Simulation summary

The (010) face of Rb2Se5 (space group C2/m, no. 12) (17.0 Å thick film) was studied in DFT-PBEsol, where its electron affinity equals 3.66 eV. Within DFT-HSE06, the (010) face of Au2CsP (space group Cmcm, no. 63) (7.2 Å thick film) is found to have an electron affinity of 1.69 eV. The (110) face of CuBO2 (space group I-42d, no. 122) (15.2 Å thick film) was studied in DFT-r2SCAN, where its electron affinity equals 3.45 eV. Within HSE03, the (001) face of AuKCl4 (space group P21/c, no. 14) (12.0 Å thick film) is found to have an electron affinity of 4.78 eV. Within DFT (LDA), the (010) surface of Hg3STe2 (space group Cmc21) (3.8 Å film) is found to have an electron affinity of 4.51 eV. The (010) face of MnOF2 (space group P21/c, no. 14) (4.9 Å thick film) was studied in DFT-HSE06, where its electron affinity equals 5.10 eV. The (110) surface of CaSn2S3 (space group I4/mmm) (8.6 Å film) was studied in HSEsol, where its electron affinity equals 3.07 eV. The (001) face of alpha-cristobalite SiO2 (7.0 Å thick film) was studied in DFT-r2SCAN, where its electron affinity equals 4.11 eV. As measured, SiO2 (amorphous) has an electron affinity of 0.9 eV (300 K, approximate). The (101) face of Rb2TeCl6 (space group I4/m, no. 87) (17.7 Å thick film) was studied in DFT-HSE06, where its electron affinity equals 3.11 eV. The (10-10) face of HgCd2O3 (space group R-3m, no. 166) (5.9 Å thick film) was studied in DFT-r2SCAN, where its electron affinity equals 4.86 eV. Vanadium on the Mo site (site 3 of 3) in a sheet of Mo3W2S2Se8 (substituted fraction x = 1/6) was studied in DFT-HSE06 (remark: doubtful), where its electron affinity equals 5.37 eV. The (11-20) face of SnPb2SeTe2 (space group P3m1, no. 156) (6.7 Å thick film) was studied in DFT-r2SCAN, where its electron affinity equals 3.93 eV. Within DFT-r2SCAN, the (11-20) face of HgCdSSe (space group P3m1, no. 156) (8.5 Å thick film) is found to have an electron affinity of 4.45 eV. Within rev-vdW-DF2, a sheet of BiSbSTe2 (space group Cm) (2 layers) (remark: doubtful) is found to have an electron affinity of 4.31 eV. Within rVV10, an ultrathin sheet of AsSe2 (space group C2/m, no. 12) (layer count 5) is found to have an electron affinity of 4.66 eV. Within DFT-r2SCAN, the (100) face of CaRbSb (space group P4/nmm, no. 129) (16.0 Å thick film) is found to have an electron affinity of 2.00 eV. Within DFT-PBEsol, the (010) face of TaSr2RbO5 (space group Immm, no. 71) (12.5 Å thick film) is found to have an electron affinity of 2.82 eV. Within DFT (LDA), the (10-10) face of Sn3Pb3S2Se4 (space group P-3m1, no. 164) (3.6 Å thick film) is found to have an electron affinity of 4.25 eV. Within r2SCAN+SOC, the (101) face of GaBaSbF (space group P4/nmm, no. 129) (8.3 Å thick film) is found to have an electron affinity of 3.41 eV. The (010) surface of Ca2VO4 (space group Pbam) (4.6 Å film) was studied in DFT-HSE06, where its electron affinity equals 1.13 eV. Within DFT-HSE06, a neutral Te vacancy (6-fold site) in a sheet of Bi2Sb2S3Te3 (20-atom cell) is found to have an electron affinity of 4.61 eV. A sheet of Pt3TeS5 (space group Cm) (1 layer) was studied in rVV10 (remark: doubtful), where its electron affinity equals 4.37 eV. The (100) face of Cd3BeTe4 (space group I-42m, no. 121) (12.5 Å thick film) was studied in HSEsol, where its electron affinity equals 4.53 eV. The (100) face of Ag2NaAsO4 (space group I-42m, no. 121) (9.9 Å thick film) was studied in DFT-PBEsol, where its electron affinity equals 4.96 eV. Within r2SCAN+D4, the (110) face of Bi3CuO6 (space group P2/m, no. 10) (9.5 Å thick film) is found to have an electron affinity of 4.98 eV. The (010) face of PdCsBr3 (space group C2/m, no. 12) (10.7 Å thick film) was studied in DFT-r2SCAN, where its electron affinity equals 4.77 eV. The (10-10) surface of Li3CeBi2 (space group P-3m1) (12.1 Å film) was studied in HSEsol, where its electron affinity equals 3.73 eV. The (110) face of MoYN3 (space group P21/m, no. 11) (8.9 Å thick film) was studied in mBEEF, where its electron affinity equals 3.99 eV. An ultrathin sheet of Ge4SSe3 was studied in WC, where its electron affinity equals 3.43 eV. Within DFT-HSE06, the (100) surface of Ag2CdSiTe4 (space group I-42m) (15.7 Å film) is found to have an electron affinity of 4.40 eV. Within DFT-HSE06, the (100) surface of FrCuO (space group Cmcm) (6.1 Å film) is found to have an electron affinity of 1.04 eV. Within DFT (LDA), the (010) face of ZrLi2O3 (space group Cmmm, no. 65) (9.5 Å thick film) is found to have an electron affinity of 2.58 eV.